First-principles data

Ga₃AlAs₄ (space group P3m1, trigonal) (at 4 GPa) was studied in DFT (LDA), where its V/N equals 21.1 Å³/atom.

Cs₂Ge₂Cl₃Br₃ (space group Cm, monoclinic) (+2.4% biaxial strain in the (001) plane, other dimensions held) was studied in DFT (PBEsol), where its hole effective mass (harmonic mean over directions) equals 0.060 m0.

YAlO₃ (space group R3̄c, rhombohedral) (-1.5% biaxial strain in the (0001) plane) was studied in LDA (VWN), where its calculated Eg (direct) equals 5.104 eV.

Ta₅NbN₆ (space group Imm2, orthorhombic) was studied in DFT (PBE), where its V/N equals 11.5 Å³/atom.

HfMn₆Sn₄Ge₂ (space group P6/mmm, hexagonal) was studied in PET-OMat-S (machine-learned potential), where its elastic tensor component C44 equals 57.94 GPa, its ν_VRH equals 0.204, its aggregate compressional wave velocity VP equals 4.721 km/s, its aggregate shear-wave velocity VS equals 2.878 km/s and its elastic Debye temperature θD equals 374.5 K.

TlGa2Sb3 (space group I-4m2) was studied in DFT (PBE), where its volumetric mass density equals 5.977 g/cm3, its mean nearest-neighbor separation equals 2.744 Å, its lattice parameter a equals 4.510 Å, its c-axis lattice parameter equals 19.37 Å and its average nearest-neighbor distance at the 4-coordinate Sb site equals 2.775 Å.

AlAg₃ (space group Pm3̄m, cubic) was studied in DFT (PBEsol) (remark: doubtful: it includes the strain energy of another functional's geometry), where its formation energy per atom equals -0.07 eV atom⁻¹.

ZrMoC₂ (space group P4/mmm, tetragonal) was studied in WC, where its V/N equals 11.3 Å³/atom.

Mg₂PbBiBr₃ (space group P4/mmm, tetragonal) was studied in DFT (PBE), where its V/N equals 32.3 Å³/atom.

Within PBE+U, Li₅V₂Fe₅O₁₂ (space group C2, monoclinic) is found to have a formation energy per atom of -2.05 eV atom⁻¹.

Within PBE+D3(BJ), TiBr₂ (space group P3̄m1, trigonal) is found to have a magnetization M of 0.10 μ_B/atom.

Within PBEsol+U, Pb₂SnTiO₆ (space group Imm2, orthorhombic) is found to have a calculated Eg (direct) of 2.422 eV.